First-principles data

[r2SCAN ΔSCF on HSE06 geometries] Al2O3 on As-terminated In0.5Ga0.5As(001), As atom (bonded to 2 Al at 2.47 to 2.51 Å, 1 In at 2.66 Å and 1 Ga at 2.70 Å; 0.6 Å into the In0.5Ga0.5As from the interface) in a stack (remark: atoms' shifts narrowly missed their lab check; one small model of the interface; the alloy is an ordered stand-in): core-level As 3d binding-energy shift (relative to the mean line inside the In0.5Ga0.5As) = 0.53 eV
[optB88-vdW//rev-vdW-DF2] reaction AlH(CH3CH(CH3)O)* → Al(CH3CH(CH3)O)* + H* on Al-terminated γ-TiAl(110) (remark: the same calculation in rev-vdW-DF2 missed its lab check): activation barrier from the adsorbed reactant = 0.53 eV
[harmonic transition-state theory on r2SCAN+rVV10//rev-vdW-DF2] formation of cyclo[CCCH(O)CHCHCH]* and H* from cyclo[CCHCH(O)CHCHCH]* on the Ru(101̄5) facet (remark: the same calculation in rev-vdW-DF2 missed its lab check on barriers): log10 of the forward rate constant in s⁻¹ (200 °C) = 12.2, log10 of the forward rate constant in s⁻¹ (300 °C) = 12.4, log10 of the forward rate constant in s⁻¹ (400 °C) = 12.5, log10 of the backward rate constant in s⁻¹ (300 °C, per site at unit coverages) = 6.4
[r2SCAN+rVV10//rev-vdW-DF2] reaction SiF* → F* + Si* on Si-terminated MnP-type RhSi(011) (axes b < a < c) (remark: not checked against measurements): reaction energy (each species adsorbed separately) = -0.34 eV